Calculated properties

When the reaction RuO4 → RuO3* + O* at a full inhibitor layer of benzenethiol (bound by PhSH → C6H5S* + ½ H2; 1.9 per nm²), less one molecule per cell, on pristine Ru(0001) (lateral cell area: 1.57 nm²) is calculated with optB88-vdW//r²SCAN+rVV10 (remark: not checked against measurements; from a constrained structure, not a true saddle; its electronic state is in doubt), the energy of the transition state with respect to the separated reactants is -4.64 eV and the increase in TS energy caused by the inhibitor, relative to the uninhibited surface, each at its best site is -0.08 eV.
We ran ωB97M-V//r²SCAN+rVV10 on the reaction HfCl4 → HfCl3* + Cl* at a full inhibitor layer of 1,2-ethanedithiol (bound by ethanedithiol + OH* → C2H5S2* + H2O; 3.3 per nm²) on amorphous HfO2 with 6.7 OH per nm² (1.19 nm² cell) (remark: not checked against measurements; one patch of a glass that a learned potential made) and found that its energy of the transition state with respect to the separated reactants is -0.42 eV, its E_TS − E_IS, with the adsorbed state as initial state (IS) is 0.84 eV, its increase in TS energy caused by the inhibitor, relative to the uninhibited surface, each at its best site is 2.13 eV and its ΔE_r for forming the adsorbed products from the non-interacting reactants is -0.75 eV.
We ran transition-state theory on r²SCAN+rVV10 on the reaction [C4H9S]* + HfCp(NMe2)3 → NMe2* + [C4H9S]Hf(C5H5)(NMe2)2 (HfCp(NMe2)3 = (cyclopentadienyl)tris(dimethylamido)hafnium) at a full inhibitor layer of butanethiol (bound by BuSH → C4H9S* + ½ H2; 6.1 per nm²) on pristine W(110) (1.48 nm² surface unit cell, gas-phase pressure of 10 Pa) (remark: not checked against measurements; an inhibitor lifts off the surface, over an unknown barrier; from a constrained structure, not a true saddle; with estimated vibrations) and found that its log10 of the pre-exponential factor for the reaction from the adsorbed state in s⁻¹ at 250 °C is 8.2 and its common logarithm of the forward reaction rate coefficient (per second, from the adsorbed state) at 250 °C is -74.5.
When the reaction N-[C6H12BO2]* + HfCl4 → N-HfCl3* + [C6H12BO2]Cl at a full inhibitor layer of pinacolborane (bound by HBpin + H* → BC6H12O2* + H2; 1.7 per nm²) on a-Si3N4 with 4.3 NH2/nm² and 4.3 NH/nm² (1.16 nm² surface unit cell, gas-phase pressure of 10 Pa) is calculated with transition-state theory on optB88-vdW//r²SCAN+rVV10 (remark: not checked against measurements; an unconfirmed saddle; its edge-sharing tetrahedra may be unusually reactive; one patch of a glass that a learned potential made; the slab has a lower form; with estimated vibrations), the common logarithm of the forward reaction rate coefficient (per second, from the adsorbed state) at 250 °C is -3.6.
We ran rev-vdW-DF2//r²SCAN+rVV10 on the reaction [C7H18NO2Si]* + Ru(tmm)(CO)3 → [C7H18NO2Si]Ru(tmm)(CO)2* + CO (Ru(tmm)(CO)3 = tricarbonyl(trimethylenemethane)ruthenium) at a full inhibitor layer of (3-aminopropyl)triethoxysilane (bound by APTES + H* → SiC7H18NO2* + C2H6O; 0.7 per nm²) on methyl-functionalized amorphous SiO2 (model of SiOCH) with 2.8 Si-CH3/nm² and 1.4 OH/nm² (lateral cell area: 1.45 nm²) (remark: not checked against measurements; an unconfirmed saddle; one patch of a glass that a learned potential made; the slab may have a lower form) and found that its energy of the transition state with respect to the separated reactants is 1.22 eV and its E_TS − E_IS, with the adsorbed state as initial state (IS) is 1.82 eV.
When the reaction [C4H9S]* + TiBr4 → Br* + [C4H9S]TiBr3 at a full inhibitor layer of butanethiol (bound by BuSH → C4H9S* + ½ H2; 6.1 per nm²), less one molecule per cell, on bare Cu(111) (1.48 nm² cell) is calculated with r²SCAN+rVV10, the reacting Ti···S separation at the transition state is 3.26 Å, the reacting Ti···Br separation at the transition state is 2.46 Å, the reacting Br···Cu separation at the transition state is 3.14 Å and the reacting S···Cu separation at the transition state is 2.36 Å.
We ran transition-state theory on HSE06-D3(BJ)//r²SCAN+rVV10 on the reaction Ru(tmm)(CO)3 → Ru(tmm)(CO)2* + CO (Ru(tmm)(CO)3 = tricarbonyl(trimethylenemethane)ruthenium) at a full inhibitor layer of aniline (bound by aniline + OH* → C6H6N* + H2O; 4.3 per nm²), less one molecule per cell, on a-InGaZnO4 with an OH site density of 6.9 sites/nm² (1.16 nm² surface unit cell, gas-phase pressure of 10 Pa) (remark: not checked against measurements; a higher saddle may lie on the way; one patch of a glass that a learned potential made; the slab has a lower form; with estimated vibrations) and found that its log10(r_net / s⁻¹) per site at 150 °C, competing reactions neglected is -31.8, its log10(r_net / s⁻¹) per site at 250 °C, competing reactions neglected is -25.8 and its log10(r_net / s⁻¹) per site at 350 °C, competing reactions neglected is -21.8.
We ran rev-vdW-DF2//r²SCAN+rVV10 on dicarbonyl(methylcyclopentadienyl)(nitrosyl)molybdenum adsorbed on amorphous WO3 with 4.1 OH per nm² (a model of tungsten's native oxide) (1.46 nm² cell) (remark: not checked against measurements; one patch of a glass that a learned potential made) and found that its energy change on adsorption of the intact molecule (negative if bound) is -0.75 eV.
When the reaction Mo(NtBu)2(NMe2)* + H2 → MoH(NtBu)2* + HNMe2 (with further changes of bonds) on O-bound bis(tert-butylimido)(dimethylamido)molybdenum fragment from the reaction of Mo(NtBu)2(NMe2)2 with surface O-H (byproduct HNMe2) on amorphous TiO2 having 4.1 OH per nm² (1.46 nm² surface unit cell, gas-phase pressure of 10 Pa) is calculated with transition-state theory on optB88-vdW//r²SCAN+rVV10 (remark: not checked against measurements; one patch of a glass that a learned potential made; other bonds change too; the precursor's own reaction is doubtful), the activation energy for reaction out of the adsorbed state from the Arrhenius equation at 250 °C is 0.49 eV, the common logarithm of the forward reaction rate coefficient (per second, from the adsorbed state) at 250 °C is 6.5, the log10(k_rev/s⁻¹) at 250 °C is 4.1, the Arrhenius activation energy for desorption of the gaseous product at 250 °C is 0.97 eV, the common logarithm of k_des in s⁻¹ for the volatile product at 250 °C is 8.1 and the log10 of the fraction of impinging molecules that react at 250 °C is -7.4.
When the reaction [C4H10O3P]* + Ru(tmm)(CO)3 → [C4H10O3P]Ru(tmm)(CO)2* + CO (Ru(tmm)(CO)3 = tricarbonyl(trimethylenemethane)ruthenium) at a full inhibitor layer of butylphosphonic acid (bound by BuPO3H2 → PC4H10O3* + H*; 2.8 per nm²) on native cobalt oxide, modelled as wurtzite CoO(0001) with 5.7 bridging OH/nm² (lateral cell area: 1.40 nm²) is calculated with HSE06-D3(BJ)//r²SCAN+rVV10 (remark: not checked against measurements), the ΔE_r for forming the adsorbed products from the non-interacting reactants is 0.89 eV and the ΔE_r for non-interacting reactants going to non-interacting products is 0.80 eV.
We ran rev-vdW-DF2//r²SCAN+rVV10 on the reaction Ru(EtCp)2 → C14H17Ru* + H* (by C-H scission, on the surface's metal atoms; Ru(EtCp)2 = bis(ethylcyclopentadienyl)ruthenium) at a full inhibitor layer of benzaldehyde (bound by benzaldehyde → benzaldehyde*; 2.2 per nm²) on bare TiN(100) (1.78 nm² cell) (remark: not checked against measurements; its electronic state is in doubt; other bonds change too) and found that its ΔE_r for forming the adsorbed products from the non-interacting reactants is 0.80 eV.
When the reaction Ru(acac)3 → Ru(acac)2* + acac* (Ru(acac)3 = tris(acetylacetonato)ruthenium) on amorphous Al2O3 with 7.2 OH per nm² (2.22 nm² cell, gas at 10 Pa) is calculated with transition-state theory on HSE06-D3(BJ)//r²SCAN+rVV10 (remark: r2SCAN+rVV10 missed its lab check on sticking probabilities; a lower, reacted state exists; one patch of a glass that a learned potential made; the slab has a lower form; with estimated vibrations), the common logarithm of the forward reaction rate coefficient (per second, from the adsorbed state) at 250 °C is -7.3.
We ran rev-vdW-DF2//r²SCAN+rVV10 on the reaction HfCp2Cl2 → C10H9Cl2Hf* + H* (by C-H scission, with the H going to the surface's N; HfCp2Cl2 = dichlorobis(cyclopentadienyl)hafnium) on distorted bare cubic TaN(100) surface (lateral cell area: 1.54 nm²) (remark: r2SCAN+rVV10 missed its lab check on barriers; a structure isn't fully relaxed; its electronic state is in doubt; the ideal slab's distortion is peculiar to this cell) and found that its E_TS − E_IS, with the adsorbed state as initial state (IS) is 0.72 eV and its energy of the transition state with respect to the separated reactants is -1.49 eV.
When the reaction O-H* + Hf(NMe2)4 → O-Hf(NMe2)3* + HNMe2 (Hf(NMe2)4 = tetrakis(dimethylamido)hafnium) on hydroxyl-covered hexagonal La2O3(0001) (OH coverage 10.0 nm⁻²) (lateral cell area: 1.20 nm²) is calculated with r²SCAN+rVV10 (remark: other bonds change too; the slab has a lower form; the surface has many forms, and lower ones may exist), the q_B(reacting O, TS) from Bader charge analysis is -1.35 e, the q_B(reacting H, TS) from Bader charge analysis is 0.55 e, the q_B(reacting Hf, TS) from Bader charge analysis is 2.56 e and the q_B(reacting N, TS) from Bader charge analysis is -1.22 e.
We ran rev-vdW-DF2//r²SCAN+rVV10 on the reaction hexyne → C6H10* (in which the surface's O-H bond parts; hexyne = 3-hexyne) on disordered RuO2 layer on Ru(0001), with 3.8 OH per nm² (a model of ruthenium's native oxide) (1.57 nm² cell) (remark: not checked against measurements; its electronic state is in doubt; one patch of a glass that a learned potential made) and found that its ΔE_r for forming the adsorbed products from the non-interacting reactants is -3.07 eV.
When the reaction O-H* + Ru(tmm)(CO)3 → O-Ru(CO)3(tmm·H)* (Ru(tmm)(CO)3 = tricarbonyl(trimethylenemethane)ruthenium) at a full inhibitor layer of bis(dimethylamino)dimethylsilane (bound by SiMe2(NMe2)2 + H* → SiC4H12N* + C2H7N; 2.0 per nm²), less one molecule per cell, on amorphous MoO3 with 4.1 OH per nm² (a model of molybdenum's native oxide) (1.46 nm² cell, gas at 10 Pa) is calculated with transition-state theory on optB88-vdW//r²SCAN+rVV10 (remark: not checked against measurements; an unconfirmed saddle; one patch of a glass that a learned potential made; with estimated vibrations), the log10(r_net / s⁻¹) per site at 150 °C, competing reactions neglected is -4.2, the log10(r_net / s⁻¹) per site at 250 °C, competing reactions neglected is -3.6 and the log10(r_net / s⁻¹) per site at 350 °C, competing reactions neglected is -3.3.